Computed values

Crystal & Symmetry & System & Method & Remark & Result & expt. \\
\hline
Ti2CrN3 & Immm & under +3% shear between [100] and [010] & DFT (PBE) & - & density of states within about 0.2 eV of the Fermi level 0.374 states/eV per atom; spin polarisation near the Fermi level -19.16 %; largest spin moment on one atom 2.188 μB; energy relative to the unstrained cell 3.851 meV/atom; shear stress 4.384 GPa & - \\
NiAs-type BeTe & P63/mmc & - & RPBE & - & density of states within about 0.2 eV of the Fermi level 0.155 states/eV per atom; mean Fermi velocity 5.903 10⁵ m/s & - \\
GdPd3 & Pm-3m & (110)-plane biaxial strain: +0.8% & DFT (PBEsol) & doubtful & density of states within about 0.2 eV of the Fermi level 0.442 states/eV per atom; spin polarisation near the Fermi level -2.70 % & - \\
CrB-type HfAl & Cmcm & at 20 GPa & DFT (PBEsol) & - & density of states within about 0.2 eV of the Fermi level 0.550 states/eV per atom; mean Fermi velocity 4.707 10⁵ m/s & - \\
Mo2GaC MAX phase & - & (0001)-plane biaxial strain: +0.75% & DFT (PBE) & - & density of states within about 0.2 eV of the Fermi level 0.562 states/eV per atom & - \\
KTiSe2 & R3m & - & AM05 & - & density of states within about 0.2 eV of the Fermi level 0.581 states/eV per atom; mean Fermi velocity 2.372 10⁵ m/s; spin polarisation near the Fermi level 26.05 %; largest spin moment on one atom 0.534 μB & - \\
tetrataenite (FeNi) & - & - & RPBE & - & density of states within about 0.2 eV of the Fermi level 0.608 states/eV per atom; mean Fermi velocity 4.785 10⁵ m/s; spin polarisation near the Fermi level -34.85 %; largest spin moment on one atom 2.594 μB & Fe0.5Ni0.5 (alloy, Fm-3m): ordered moment 2.6 μB (for Fe, neutron diffraction and magnetometry) \\
ordered Si1.5Ge0.5Pb & F222 & - & r2SCAN meta-GGA & - & density of states within about 0.2 eV of the Fermi level 0.445 states/eV per atom & - \\